Formula & Symmetry & Theory & Theoretical band gap [eV] \\
\hline
Ni2TiSiGe & Fmm2 & DFT (PBEsol) & 0.00 \\
Fe2Te & P-3m1 & OFR2 & 0.00 \\